Computed values

SnSiO4 (F-43m), with the lattice vectors of GeSiO4
functional: PBE
remark: doubtful
⟨dNN⟩: 1.583 Å

RbCuO (I4/mmm), with the lattice vectors of KCuO
functional: PBEsol
⟨dNN⟩: 2.121 Å
mean distance between the rubidium site and the 4 closest atoms: 2.747 Å

Ni3Au3Sn2 (Pm), with the lattice vectors of Ni3Cu3Sn2
functional: PBEsol
⟨dNN⟩: 2.549 Å
mean distance between the gold site and the 12 closest atoms: 2.659 Å

BaMnPBi (I4/mmm), -4.5% uniaxial strain along [001], other dimensions held
functional: PBE
remark: not the ground state
⟨dNN⟩: 2.854 Å
shortest P–neighbor distance in the first coordination shell: 2.431 Å
longest P bond length in the first coordination shell: 2.431 Å

Hf2TiNb4N7 (Imm2), +2.25% shear deformation between [100] and [001]
functional: PBEsol
⟨dNN⟩: 2.150 Å
shortest Hf–neighbor distance in the first coordination shell: 2.154 Å
longest Hf bond length in the first coordination shell: 2.203 Å

CoNbS4, sheet, +1.5% uniaxial strain along a shortest lattice vector, other dimensions held
functional: PBE
⟨dNN⟩: 2.334 Å
thickness between the outermost atoms: 3.043 Å
shortest S–neighbor distance in the first coordination shell: 2.314 Å
longest S bond length in the first coordination shell: 2.470 Å

WSnS4 (P-6m2), on the lattice of WSnSe4
functional: rev-vdW-DF2
⟨dNN⟩: 2.558 Å
mean distance between the sulfur site and the 3 closest atoms: 2.558 Å

Hf3Zr2CN4 (R3m), with the lattice vectors of Hf3Ti2CN4
functional: PBE
⟨dNN⟩: 2.219 Å
mean distance between the zirconium site and the 6 closest atoms: 2.237 Å

Mg2SSe (P4/mmm), +1.5% uniaxial strain along [110], other dimensions held
functional: PBEsol
⟨dNN⟩: 2.658 Å
shortest Se–neighbor distance in the first coordination shell: 2.658 Å
longest Se bond length in the first coordination shell: 2.700 Å

SiC (P-6m2), +3.6% biaxial strain in the (0001) plane, other dimensions held
functional: rev-vdW-DF2
⟨dNN⟩: 1.853 Å
shortest C–neighbor distance in the first coordination shell: 1.853 Å
longest C bond length in the first coordination shell: 1.853 Å

Hf2Zr3O10 (R-3m), -3% [0001] uniaxial strain, lateral dimensions fixed
functional: PBE
⟨dNN⟩: 2.157 Å
shortest Hf–neighbor distance in the first coordination shell: 2.139 Å
longest Hf bond length in the first coordination shell: 2.191 Å

wurtzite GaN (P63mc), with the lattice vectors of AlN
functional: PBE
⟨dNN⟩: 1.904 Å
mean distance between the gallium site and the 4 closest atoms: 1.905 Å